Computed values

hexagonal Ti4SiN3 (space group P63/mmc) was studied in r2SCAN meta-GGA, where its resistivity at 300 K of a square wire 8 nm wide in r2SCAN equals 47.7 μΩ cm.

Within r2SCAN meta-GGA, cubic intermetallic ScRh7 (space group Fm-3m) is found to have a resistivity at 300 K of a square wire 8 nm wide in r2SCAN of 16.6 μΩ cm.

orthorhombic intermetallic RuIr2 (space group Immm) was studied in r2SCAN meta-GGA, where its resistivity at 300 K of a square wire 8 nm wide in r2SCAN equals 10.6 μΩ cm.